Relaxed structures from a DFT study of SiC (F-43m); in compression along [110]

They can include metastable forms, forms that only their symmetry keeps from distorting, and reference structures, such as a clean host or a free molecule. Many lattices were held, and may come from another functional.

The crystal (SiC), relaxed in r2SCAN with its compressive strain held at 0.8% and its other strains free:
{"group": "Imm2", "cell": {"a": 3.055, "b": 3.078, "c": 4.367}, "sites": [["C", "2b", 0, 0.5, 0.7503], ["Si", "2a", 0, 0, 0.9997]]}

The crystal (SiC), relaxed in r2SCAN with its compressive strain held at 2% and its other strains free:
{"group": "Imm2", "cell": {"a": 3.018, "b": 3.075, "c": 4.385}, "sites": [["C", "2a", 0, 0, 0.7508], ["Si", "2b", 0, 0.5, 0.9992]]}

The crystal (SiC), relaxed in r2SCAN with its compressive strain held at 4% and its other strains free:
{"group": "Imm2", "cell": {"a": 2.956, "b": 3.071, "c": 4.413}, "sites": [["C", "2b", 0, 0.5, 0.7519], ["Si", "2a", 0, 0, 0.9981]]}

The crystal (SiC), relaxed in r2SCAN with its compressive strain held at 6% and its other strains free:
{"group": "Imm2", "cell": {"a": 2.895, "b": 3.067, "c": 4.441}, "sites": [["C", "2b", 0, 0.5, 0.7529], ["Si", "2a", 0, 0, 0.9971]]}

The crystal (SiC), relaxed in r2SCAN with its compressive strain held at 8% and its other strains free:
{"group": "Imm2", "cell": {"a": 2.833, "b": 3.063, "c": 4.468}, "sites": [["C", "2b", 0, 0.5, 0.7541], ["Si", "2a", 0, 0, 0.9959]]}

The crystal (SiC), relaxed in r2SCAN with its compressive strain held at 10% and its other strains free:
{"group": "Imm2", "cell": {"a": 2.771, "b": 3.059, "c": 4.494}, "sites": [["C", "2b", 0, 0.5, 0.7553], ["Si", "2a", 0, 0, 0.9947]]}

The crystal (SiC), relaxed in r2SCAN with its compressive strain held at 12% and its other strains free:
{"group": "Imm2", "cell": {"a": 2.71, "b": 3.055, "c": 4.519}, "sites": [["C", "2a", 0, 0, 0.7566], ["Si", "2b", 0, 0.5, 0.9934]]}

The crystal (SiC), relaxed in r2SCAN with its compressive strain held at 14% and its other strains free:
{"group": "Imm2", "cell": {"a": 2.648, "b": 3.051, "c": 4.543}, "sites": [["C", "2b", 0, 0.5, 0.7581], ["Si", "2a", 0, 0, 0.9919]]}

The crystal (SiC), relaxed in r2SCAN with its compressive strain held at 16% and its other strains free:
{"group": "Imm2", "cell": {"a": 2.587, "b": 3.049, "c": 4.573}, "sites": [["C", "2b", 0, 0.5, 0.7601], ["Si", "2a", 0, 0, 0.9899]]}

The crystal (SiC), relaxed in r2SCAN with its compressive strain held at 18% and its other strains free:
{"group": "Imm2", "cell": {"a": 2.525, "b": 3.06, "c": 4.588}, "sites": [["C", "2b", 0, 0.5, 0.7624], ["Si", "2a", 0, 0, 0.9876]]}

The crystal (SiC), relaxed in r2SCAN with its compressive strain held at 22% and its other strains free:
{"group": "Imm2", "cell": {"a": 2.402, "b": 3.147, "c": 4.626}, "sites": [["C", "2a", 0, 0, 0.7714], ["Si", "2b", 0, 0.5, 0.9786]]}

The crystal (SiC), relaxed in r2SCAN with its compressive strain held at 24% and its other strains free:
{"group": "Imm2", "cell": {"a": 2.34, "b": 3.251, "c": 4.649}, "sites": [["C", "2a", 0, 0, 0.7791], ["Si", "2b", 0, 0.5, 0.9709]]}

The crystal (SiC), relaxed in r2SCAN with its compressive strain held at 20% and its other strains free:
{"group": "Imm2", "cell": {"a": 2.464, "b": 3.093, "c": 4.614}, "sites": [["C", "2b", 0, 0.5, 0.7665], ["Si", "2a", 0, 0, 0.9835]]}

The crystal (SiC), relaxed in r2SCAN with its compressive strain held at 20.84% and its other strains free:
{"group": "Imm2", "cell": {"a": 2.438, "b": 3.114, "c": 4.622}, "sites": [["C", "2b", 0, 0.5, 0.7685], ["Si", "2a", 0, 0, 0.9815]]}

The crystal (SiC), relaxed in PBEsol with its compressive strain held at 0.8% and its other strains free:
{"group": "Imm2", "cell": {"a": 3.058, "b": 3.081, "c": 4.372}, "sites": [["C", "2b", 0, 0.5, 0.7504], ["Si", "2a", 0, 0, 0.9996]]}

The crystal (SiC), relaxed in PBEsol with its compressive strain held at 2% and its other strains free:
{"group": "Imm2", "cell": {"a": 3.021, "b": 3.079, "c": 4.392}, "sites": [["C", "2a", 0, 0, 0.751], ["Si", "2b", 0, 0.5, 0.999]]}

The crystal (SiC), relaxed in PBEsol with its compressive strain held at 4% and its other strains free:
{"group": "Imm2", "cell": {"a": 2.959, "b": 3.075, "c": 4.422}, "sites": [["C", "2b", 0, 0.5, 0.7521], ["Si", "2a", 0, 0, 0.9979]]}

The crystal (SiC), relaxed in PBEsol with its compressive strain held at 6% and its other strains free:
{"group": "Imm2", "cell": {"a": 2.898, "b": 3.071, "c": 4.452}, "sites": [["C", "2a", 0, 0, 0.7533], ["Si", "2b", 0, 0.5, 0.9967]]}

The crystal (SiC), relaxed in PBEsol with its compressive strain held at 8% and its other strains free:
{"group": "Imm2", "cell": {"a": 2.836, "b": 3.067, "c": 4.48}, "sites": [["C", "2b", 0, 0.5, 0.7545], ["Si", "2a", 0, 0, 0.9955]]}

The crystal (SiC), relaxed in PBEsol with its compressive strain held at 10% and its other strains free:
{"group": "Imm2", "cell": {"a": 2.774, "b": 3.064, "c": 4.509}, "sites": [["C", "2a", 0, 0, 0.7559], ["Si", "2b", 0, 0.5, 0.9941]]}

The crystal (SiC), relaxed in PBEsol with its compressive strain held at 12% and its other strains free:
{"group": "Imm2", "cell": {"a": 2.713, "b": 3.06, "c": 4.536}, "sites": [["C", "2b", 0, 0.5, 0.7574], ["Si", "2a", 0, 0, 0.9926]]}

The crystal (SiC), relaxed in PBEsol with its compressive strain held at 14% and its other strains free:
{"group": "Imm2", "cell": {"a": 2.651, "b": 3.059, "c": 4.567}, "sites": [["C", "2a", 0, 0, 0.7593], ["Si", "2b", 0, 0.5, 0.9907]]}

The crystal (SiC), relaxed in PBEsol with its compressive strain held at 16% and its other strains free:
{"group": "Imm2", "cell": {"a": 2.589, "b": 3.066, "c": 4.588}, "sites": [["C", "2b", 0, 0.5, 0.7616], ["Si", "2a", 0, 0, 0.9884]]}

The crystal (SiC), relaxed in PBEsol with its compressive strain held at 18% and its other strains free:
{"group": "Imm2", "cell": {"a": 2.528, "b": 3.081, "c": 4.613}, "sites": [["C", "2a", 0, 0, 0.7644], ["Si", "2b", 0, 0.5, 0.9856]]}

The crystal (SiC), relaxed in PBEsol with its compressive strain held at 22% and its other strains free:
{"group": "Imm2", "cell": {"a": 2.404, "b": 3.203, "c": 4.627}, "sites": [["C", "2a", 0, 0, 0.7749], ["Si", "2b", 0, 0.5, 0.9751]]}

The crystal (SiC), relaxed in PBEsol with its compressive strain held at 20% and its other strains free:
{"group": "Imm2", "cell": {"a": 2.466, "b": 3.131, "c": 4.623}, "sites": [["C", "2b", 0, 0.5, 0.7691], ["Si", "2a", 0, 0, 0.9809]]}

The crystal (SiC), relaxed in RPBE with its compressive strain held at 0.8% and its other strains free:
{"group": "Imm2", "cell": {"a": 3.085, "b": 3.109, "c": 4.411}, "sites": [["C", "2a", 0, 0, 0.7503], ["Si", "2b", 0, 0.5, 0.9997]]}

The crystal (SiC), relaxed in RPBE with its compressive strain held at 2% and its other strains free:
{"group": "Imm2", "cell": {"a": 3.048, "b": 3.107, "c": 4.428}, "sites": [["C", "2a", 0, 0, 0.7509], ["Si", "2b", 0, 0.5, 0.9991]]}

The crystal (SiC), relaxed in RPBE with its compressive strain held at 4% and its other strains free:
{"group": "Imm2", "cell": {"a": 2.986, "b": 3.103, "c": 4.457}, "sites": [["C", "2b", 0, 0.5, 0.7519], ["Si", "2a", 0, 0, 0.9981]]}

The crystal (SiC), relaxed in RPBE with its compressive strain held at 6% and its other strains free:
{"group": "Imm2", "cell": {"a": 2.924, "b": 3.099, "c": 4.485}, "sites": [["C", "2a", 0, 0, 0.753], ["Si", "2b", 0, 0.5, 0.997]]}

The crystal (SiC), relaxed in RPBE with its compressive strain held at 8% and its other strains free:
{"group": "Imm2", "cell": {"a": 2.862, "b": 3.095, "c": 4.512}, "sites": [["C", "2b", 0, 0.5, 0.7542], ["Si", "2a", 0, 0, 0.9958]]}

The crystal (SiC), relaxed in RPBE with its compressive strain held at 10% and its other strains free:
{"group": "Imm2", "cell": {"a": 2.799, "b": 3.091, "c": 4.539}, "sites": [["C", "2b", 0, 0.5, 0.7555], ["Si", "2a", 0, 0, 0.9945]]}

The crystal (SiC), relaxed in RPBE with its compressive strain held at 12% and its other strains free:
{"group": "Imm2", "cell": {"a": 2.737, "b": 3.088, "c": 4.565}, "sites": [["C", "2b", 0, 0.5, 0.7569], ["Si", "2a", 0, 0, 0.9931]]}

The crystal (SiC), relaxed in RPBE with its compressive strain held at 14% and its other strains free:
{"group": "Imm2", "cell": {"a": 2.675, "b": 3.085, "c": 4.594}, "sites": [["C", "2b", 0, 0.5, 0.7587], ["Si", "2a", 0, 0, 0.9913]]}

The crystal (SiC), relaxed in RPBE with its compressive strain held at 16% and its other strains free:
{"group": "Imm2", "cell": {"a": 2.613, "b": 3.086, "c": 4.616}, "sites": [["C", "2b", 0, 0.5, 0.7607], ["Si", "2a", 0, 0, 0.9893]]}

The crystal (SiC), relaxed in RPBE with its compressive strain held at 18% and its other strains free:
{"group": "Imm2", "cell": {"a": 2.55, "b": 3.1, "c": 4.644}, "sites": [["C", "2b", 0, 0.5, 0.7639], ["Si", "2a", 0, 0, 0.9861]]}

The crystal (SiC), relaxed in RPBE with its compressive strain held at 19% and its other strains free:
{"group": "Imm2", "cell": {"a": 2.519, "b": 3.121, "c": 4.648}, "sites": [["C", "2b", 0, 0.5, 0.7657], ["Si", "2a", 0, 0, 0.9843]]}

The crystal (SiC), relaxed in RPBE with its compressive strain held at 22% and its other strains free:
{"group": "Imm2", "cell": {"a": 2.426, "b": 3.199, "c": 4.673}, "sites": [["C", "2b", 0, 0.5, 0.7732], ["Si", "2a", 0, 0, 0.9768]]}

The crystal (SiC), relaxed in RPBE with its compressive strain held at 24% and its other strains free:
{"group": "Imm2", "cell": {"a": 2.364, "b": 3.302, "c": 4.675}, "sites": [["C", "2a", 0, 0, 0.7804], ["Si", "2b", 0, 0.5, 0.9696]]}

The crystal (SiC), relaxed in RPBE with its compressive strain held at 20% and its other strains free:
{"group": "Imm2", "cell": {"a": 2.488, "b": 3.142, "c": 4.657}, "sites": [["C", "2a", 0, 0, 0.7679], ["Si", "2b", 0, 0.5, 0.9821]]}
